Calculated properties

We ran transition-state theory on r2SCAN+rVV10 on the reaction Ru(EtCp)2 → C14H17Ru* + H* (by C-H scission; Ru(EtCp)2 = bis(ethylcyclopentadienyl)ruthenium) at a full inhibitor layer of aniline (bound by aniline → C6H6N* + ½ H2; 3.9 per nm²), less one molecule per cell, on clean (100) facet of Cu (1.01 nm² supercell, gas pressure 10 Pa) (remark: not checked against measurements; crowded by its periodic images; the inhibitors move aside, over an unknown barrier; with estimated vibrations) and found that its Arrhenius activation energy of the reaction from the adsorbed state at 250 °C is 1.41 eV, its log10 of the attempt frequency for reaction from the adsorbed state in s⁻¹ at 250 °C is 13.7 and its log10 of the rate constant from the adsorbed state in s⁻¹ at 250 °C is 0.1. We ran transition-state theory on HSE06-D3(BJ)//r2SCAN+rVV10 on the reaction [C2H5O]* + Ru(tmm)(CO)3 → [C2H5O]Ru(tmm)(CO)2* + CO (Ru(tmm)(CO)3 = tricarbonyl(trimethylenemethane)ruthenium) at a full inhibitor layer of ethanol (bound by EtOH + OH* → C2H5O* + H2O; 4.5 per nm²) on monoclinic ZrO2(-111), hydroxylated (4.5 bridging OH per nm²) (1.33 nm² supercell, gas pressure 10 Pa) (remark: not checked against measurements; an unconfirmed saddle; with estimated vibrations) and found that its Arrhenius activation energy of the reaction from the adsorbed state at 250 °C is 2.31 eV, its log10 of the rate constant from the adsorbed state in s⁻¹ at 250 °C is -9.2, its base-10 logarithm of the reverse rate coefficient in s⁻¹ at 250 °C is 9.1 and its log10 of the reaction probability at 250 °C is -21.9. We ran transition-state theory on HSE06-D3(BJ)//r2SCAN+rVV10 on the reaction [C5H7O2]* + HfCpCl3 → Cl* + [C5H7O2]Hf(C5H5)Cl2* (HfCpCl3 = trichloro(cyclopentadienyl)hafnium) at a full inhibitor layer of acetylacetone (enol) (bound by Hacac + OH* → C5H7O2* + H2O; 3.3 per nm²) on amorphous HfO2 film surface with an areal OH density of 6.7/nm² (1.19 nm² supercell, gas pressure 10 Pa) (remark: not checked against measurements; from a constrained structure, not a true saddle; one patch of a glass that a learned potential made; the true top may be higher; with estimated vibrations) and found that its Arrhenius activation energy of the reaction from the adsorbed state at 250 °C is 1.40 eV, its log10 of the rate constant from the adsorbed state in s⁻¹ at 250 °C is -1.5 and its log10 of the one-way (forward) rate per site in s⁻¹ at 250 °C, with no reverse reaction is -9.4. We ran transition-state theory on r2SCAN+rVV10 on the reaction [C2F3O2]* + HfCl4 → Cl* + [C2F3O2]HfCl3* at a full inhibitor layer of CF3COOH (bound by CF3COOH → C2O2F3* + ½ H2; 6.3 per nm²) on clean (0001) facet of Ru (1.57 nm² supercell, gas pressure 10 Pa) (remark: not checked against measurements; from a constrained structure, not a true saddle; the top may be a constrained point on the way into the layer; with estimated vibrations) and found that its Arrhenius activation energy of the reaction from the adsorbed state at 250 °C is 1.89 eV, its log10 of the attempt frequency for reaction from the adsorbed state in s⁻¹ at 250 °C is 12.4, its log10 of the rate constant from the adsorbed state in s⁻¹ at 250 °C is -5.8, its base-10 logarithm of the reverse rate coefficient in s⁻¹ at 250 °C is -9.7 and its log10 of the reaction probability at 250 °C is -20.0.